crystal; space group; functional; electric field gradient Vzz at V [×10²¹ V/m²]; EFG asymmetry parameter η at the V site; magnitude of the V quadrupole coupling constant [MHz]; V NQR frequency ν_NQR (highest line) [MHz]; electric field gradient Vzz at Sb [×10²¹ V/m²]; EFG asymmetry parameter η at the Sb site
VSb; Pnma; r2SCAN meta-GGA; -2.28; 0.62; 2.86; 0.588; -15.9; 0.90